DFT-HSE06 gives MgCd2ZnO4 (Imma) an enthalpy of formation of -1.52 eV per atom.

PBE0 gives PbPdF₄ (I4/mcm) a calculated bandgap energy of 3.94 eV.